PtZrGe (space group F-43m, #216), Heᵢ defect
functional: DFT (r2SCAN)
He-induced change in net cell magnetic moment (one atom added): 0.00 μ_B